Relaxed structures from a DFT study of the gas-phase ligand exchange GeH4 + Al(N(CH3)2)3 → GeH3N(CH3)2 + AlH(N(CH3)2)2

They can include metastable forms and fragments. Learned potentials proposed many of the starting structures.

The products' complex (1 Al, 6 C, 1 Ge, 22 H and 3 N atoms, singlet), relaxed in ωB97X-D3(BJ):
33
pbc="F F F"
Ge 2.315 -1.122 0.105
H 0.886 1.993 1.005
H 3.159 0.147 0.034
H 2.022 -1.845 -1.207
H 3.033 -2.13 1.045
Al 0.045 0.891 0.197
C 1.066 -0.578 2.535
H 1.762 0.266 2.627
H 1.526 -1.481 2.97
H 0.158 -0.335 3.108
N 0.722 -0.786 1.115
C -0.208 -1.923 0.974
H 0.251 -2.859 1.337
H -1.124 -1.727 1.549
H -0.491 -2.046 -0.079
C 0.1 -0.269 -2.456
H 0.817 -0.981 -2.917
H -0.344 0.317 -3.286
H -0.713 -0.86 -2.005
N 0.736 0.576 -1.468
C 1.746 1.425 -2.065
H 2.185 2.093 -1.308
H 1.335 2.059 -2.876
H 2.573 0.831 -2.51
C -2.45 0.768 1.573
H -3.052 1.68 1.77
H -1.739 0.674 2.411
H -3.15 -0.094 1.636
N -1.758 0.829 0.308
C -2.661 1.069 -0.794
H -3.264 1.99 -0.648
H -2.104 1.192 -1.736
H -3.382 0.236 -0.939
